Compound	Symmetry	System	Method	Remark	γ_surf [J/m2]
(100) ordered Hg0.2Zn0.8Te surface	No. 119	film thickness 4.4 Å	PET-MAD-S 1.6+D3(BJ) (machine-learned potential)	-	0.4
NpN	Fm-3m	(001) surface, 4.8 Å film	PBEsol+SOC	-	1.5
(11-20) Ge3Si2C surface	No. 156	film thickness 7.4 Å	r²SCAN	doubtful: it includes the strain energy of another functional's geometry	1.0
CoPtNi5	R3m	(11-20) surface, 6.4 Å film	PBEsol	-	2.4
ZrTiN	Pmn21	(100) surface, 6.3 Å film	MACE-MPA-0 (machine-learned potential)	-	2.1
Pb2FeTaO6 (lead iron tantalum oxide)	No. 87	(100) slab, film thickness 8.4 Å	HSE06	not the ground state	1.0
(101) Tl2SeBr6 surface	No. 87	film thickness 5.9 Å	PBEsol	-	0.0
LiAlO2	I41/amd	(110) surface, 5.5 Å film	MACE-MPA-0 (machine-learned potential)	-	1.7